DFT results

[r²SCAN+rVV10 with HSE06 band edges] F-43m CdSe(110) on P213 FeSi(110): VBO (CdSe relative to FeSi) = -1.09 eV, CBO (CdSe relative to FeSi) = -1.16 eV
[a dielectric-dependent hybrid with spin–orbit coupling] PbTi0.25Ge0.75O3/NaSbO3 heterostructure, coherently strained to (001)-oriented Ca0.5Pb0.5Zr0.5Ge0.5O3 (remark: this method failed a lab check: barrier for electrons): CBO (NaSbO3 relative to PbTi0.25Ge0.75O3) = -1.16 eV
[r²SCAN+rVV10 with HSE06 band edges] rock-salt LiH(100) with a cubic Ir(100) overlayer, coincidence cell 2 (remark: this method failed a lab check: a barrier's change between two metals on one substrate): n-SBH = 0.234 eV, p-SBH = 3.73 eV
[r2SCAN] Y3Si5/Ge(111) interface: γ_int = -0.384 J m-2
[r²SCAN+rVV10 with HSE06 band edges] cubic LiBr(100)/monoclinic InGa3N4(010) [wurtzite (11-20)] heterojunction: VBO (LiBr relative to InGa3N4) = -1.41 eV, CBO (LiBr relative to InGa3N4) = 2.53 eV
[r²SCAN+rVV10] Be(0001) deposited on MgO(110) (rock salt structure) (remark: this method failed a lab check: a work of adhesion's change between two substrates): reversible work per unit area to separate the interface into two free surfaces = 1.89 J m-2, metal–substrate work of adhesion Wa (not exceeding 2σ_metal) = 1.89 J m-2, contact angle = 93.1 degrees
[r²SCAN+rVV10] orthorhombic Cu3Sn(100) grown on fcc Cu(110): work per unit area to separate the interface into two free surfaces = 2.81 J m-2, shortest interatomic distance across the interface = 2.34 angstrom, contact potential across the interface = 0.163 eV
[r2SCAN] Ta2N3F [No. 2]: density = 10.26 g/cm3, energy relative to competing phases = 22 meV atom⁻¹, atomization energy per atom = 6.88 eV/atom
[r²SCAN+rVV10] cubic KCl(100) grown on tetragonal AcOBr(001): work per unit area to separate the interface into two free surfaces = 0.274 J m-2, shortest interatomic distance across the interface = 3.14 angstrom, interface dipole = -0.869 eV
[r2SCAN] Sn3PbO8 [No. 10]: volume = 12.6 Å^3/atom
[r2SCAN] Al/BeTe(110) interface: γ_int = 0.703 J m-2
[r²SCAN+rVV10] L12 CuAu3(100) grown on rock-salt LiF(100): shortest interatomic distance across the interface = 2.70 angstrom, interface dipole = 1.18 eV
[r²SCAN+rVV10 with HSE06 band edges] trigonal MgI2(0001)/cubic K2Pt(110) heterojunction, coincidence cell 2: VBO (MgI2 relative to K2Pt) = -2.73 eV, CBO (MgI2 relative to K2Pt) = -0.416 eV
[r²SCAN+rVV10] tetragonal Hf2Si(101) grown on hexagonal AlN(10-10) (remark: this method failed a lab check: work of separation): work per unit area to separate the interface into two free surfaces = 2.84 J m-2
[r²SCAN+rVV10] fcc Pb(111) grown on hexagonal YGa2(0001): work per unit area to separate the interface into two free surfaces = 1.89 J m-2, shortest interatomic distance across the interface = 3.08 angstrom, contact potential across the interface = 0.0103 eV
[HSE06 with r²SCAN's spin-orbit shift] vertical HfSe2/Mo0.25W0.75Te2 heterostructure of monolayers (remark: unreliable, as it has next to no gap): calculated Eg(Mo0.25W0.75Te2) = 1.22 eV, calculated Eg(HfSe2) = 1.13 eV
[r²SCAN+rVV10 with HSE06 band edges] Ir(001) deposited on LiNbO3(11−20) (lithium niobate structure): n-SBH = 1.35 eV
[r²SCAN+rVV10] Y(0001) deposited on LiF(110) (rock salt structure) (remark: this method failed a lab check: a work of adhesion's change between two substrates): reversible work per unit area to separate the interface into two free surfaces = 0.850 J m-2, metal–substrate work of adhesion Wa (not exceeding 2σ_metal) = 0.848 J m-2, contact angle = 107 degrees
[r²SCAN+rVV10] fluorite CaF2(111) grown on scheelite-type CaZnF4(112): work per unit area to separate the interface into two free surfaces = 1.14 J m-2, shortest interatomic distance across the interface = 2.01 angstrom, interface dipole = -0.809 eV
[r²SCAN+rVV10 with HSE06 band edges] Al(001) on AlF3(01−12) (rhombohedral trifluoride structure): n-SBH = 2.22 eV
[r²SCAN+rVV10 with HSE06 band edges] cubic Ge(111) with a hexagonal Zn(0001) overlayer (remark: this method failed a lab check: a barrier's change between two metals on one substrate): n-SBH = 0.650 eV, p-SBH = 0.0214 eV
[HSE06 with spin–orbit coupling] In0.875Ga0.125As0.4375P0.5625/In0.4375Al0.5625As0.625P0.375 heterostructure, coherently strained to (001)-oriented InP: CBO (In0.4375Al0.5625As0.625P0.375 relative to In0.875Ga0.125As0.4375P0.5625) = 0.659 eV, VBO (In0.875Ga0.125As0.4375P0.5625 relative to In0.4375Al0.5625As0.625P0.375) = 0.168 eV, calculated Eg(In0.875Ga0.125As0.4375P0.5625) = 0.939 eV, calculated Eg(In0.4375Al0.5625As0.625P0.375) = 1.77 eV
[r2SCAN] CsK3Ge9 [I4mm]: volume = 32.1 Å^3/atom
[r²SCAN+rVV10 with HSE06 band edges] cubic RbBr(100)/hexagonal K3As(0001) heterojunction: VBO (RbBr relative to K3As) = -3.97 eV, CBO (RbBr relative to K3As) = 0.659 eV